Computed values

According to DFT (PBEsol), a neutral oxygen vacancy (VO) (site 2 of 4) in SrNb7O9 (#123) (pure-element reservoirs, 34-atom supercell) has a defect formation energy of 6.2 eV.
At the PET-OMAD-S (machine-learned potential) level, a neutral S-on-Sn antisite in Pb3SnS4 (P-1) (32-atom cell, from the pure elements) shows a defect formation energy of 1.8 eV.
According to r²SCAN+rVV10, a neutral zirconium-on-cobalt antisite (ZrCo) in Zr2Co6B (#225) (pure-element reservoirs, 36-atom supercell) (remark: doubtful: it includes the strain energy of another functional's geometry) has a defect formation energy of 2.0 eV.
According to PET-MAD-S 1.6 (machine-learned potential), neutral interstitial rhodium (Rh_i) in HfRh3Ge2 (#194) (pure-element reservoirs, 36-atom supercell) has a defect formation energy of 1.4 eV.
According to SevenNet-0 (machine-learned potential), a neutral Ta vacancy (site 1 of 3) in Ta5CN4 (P-6m2) (40-atom cell, from the pure elements) has a defect formation energy of 2.1 eV.
According to SOGGA, neutral interstitial zirconium (Zr_i) in ZrPS (#12) (pure-element reservoirs, 30-atom supercell) (remark: doubtful: it includes the strain energy of another functional's geometry) has a defect formation energy of 0.0 eV.
According to DFT (PBEsol), a neutral lanthanum vacancy (VLa) in LaAl2C2 (#164) (pure-element reservoirs, 30-atom supercell) has a defect formation energy of 3.1 eV.
At the SevenNet-0 (machine-learned potential) level, a neutral molybdenum vacancy (VMo) in HfMoCr4 (#216) (pure-element reservoirs, 24-atom supercell) shows a defect formation energy of 3.2 eV.
According to BEEF-vdW, a neutral nickel-on-copper antisite (NiCu) in Ni2CuAl2 (#160) (pure-element reservoirs, 35-atom supercell) (remark: doubtful: it includes the strain energy of another functional's geometry) has a defect formation energy of -0.3 eV.
At the hybrid DFT (HSE06) level, a neutral Li vacancy (site 1 of 2) in LiO (P-6m2) (48-atom cell, O-rich) (remark: doubtful: it includes the strain energy of another functional's geometry) shows a defect formation energy of 1.5 eV.
At the MACE-MPA-0 (machine-learned potential) level, a neutral aluminum-on-gallium antisite (AlGa) in GaAlBAs3 (#44) (pure-element reservoirs, 54-atom supercell) shows a defect formation energy of -0.3 eV.
According to hybrid DFT (HSE06), a neutral niobium vacancy (VNb) in Ti4NbC3N2 (#166) (pure-element reservoirs, 40-atom supercell) (remark: doubtful: it includes the strain energy of another functional's geometry) has a defect formation energy of 6.2 eV.
According to hybrid DFT (HSE06), neutral interstitial germanium (Ge_i) in tetragonal GeS2 (#122) (in the germanium-rich limit, using a cell of 30 atoms) (remark: doubtful: it includes the strain energy of another functional's geometry) has a defect formation energy of 2.3 eV.
According to hybrid DFT (HSE06), a neutral Ag vacancy in SrAgAl6 (P4/mmm) (32-atom cell, from the pure elements) (remark: doubtful: it includes the strain energy of another functional's geometry) has a defect formation energy of 1.1 eV.
According to DFT (PBEsol), a neutral hafnium-on-gallium antisite (HfGa) in Hf2WGa2 (#127) (pure-element reservoirs, 30-atom supercell) has a defect formation energy of 3.3 eV.
According to DFT (PBEsol), a neutral aluminum-on-molybdenum antisite (AlMo) in MoCuAl2 (#65) (pure-element reservoirs, 32-atom supercell) has a defect formation energy of 0.2 eV.